First-principles data

| compound | space group | system | experimental value | functional | result |
|---|---|---|---|---|---|
| Mo2Ta4ZrHfC6 | #6 | - | - | r2SCAN+SOC | electronic density of states near the Fermi level (within about 0.4 eV) 0.259 states/eV per atom |
| Al6Cu3Co | #156 | -1% uniaxial strain along [1-100] | - | r2SCAN | lattice parameter a 4.052 Å; lattice parameter c 9.835 Å; ρ 4.853 g/cm³; mean nearest-neighbour (NN) spacing 2.414 Å; shortest Co–neighbor distance in the first coordination shell 2.372 Å; d_max from Co to its first coordination shell 2.762 Å |
| Al4In2As5Sb | #156 | - | - | PBEsol+D3 | calculated smallest direct gap 0.293 eV |
| Hg2SnZn3S6 | #1 | -3.6% uniaxial strain along [100] | - | r2SCAN | strain-induced change in total energy 4.358 meV atom⁻¹; σ (uniaxial, tension positive) -1.548 GPa |
| R-Nb2O5 | C2/m | -2% biaxial strain in the (010) plane | unstrained Nb2O5 (phase not stated): density 4.7 g/cm³ | HSE06 | lattice parameter a 12.58 Å; unit-cell parameter b 3.863 Å; lattice parameter c 3.887 Å; ρ 4.675 g/cm³; mean nearest-neighbour (NN) spacing 1.847 Å; shortest O–neighbor distance in the first coordination shell 1.767 Å |
| Zn2Cu9Ge | #123 | - | - | HSE06 | bulk modulus B 121 GPa |
| Al2Ga6Se5S3 | #156 | +3% biaxial strain in the (0001) plane, other dimensions held | - | r2SCAN+D3(BJ) | calculated smallest direct gap 1.276 eV |
| silicon arsenide | #160 | - | - | rVV10 | atomic volume 23.6 Å^3/atom |